formula, symmetry, system, functional, result
FePt4, I4/m, "(001) surface, sites: 1", "RPA, on RPBE's structures", RPA adsorption energy of C 0.95 eV; RPA adsorption energy of O 1.02 eV; adsorption energy difference (C minus O) in the random phase approximation -0.07 eV
(11-2)-oriented ZnC₆O₈N₂·2H₂O surface, C2/c, -, r2SCAN+rVV10, surface energy per unit area 0.32 J/m2
ZnZrB₄C₁₆N₁₆, P-3m1, -, r2SCAN+rVV10, volume per atom 15.2 A^3/atom
(001)-oriented Zr₂Ni₇ surface, C2/m, spin-paired calculation, r2SCAN, work function Φ 4.87 eV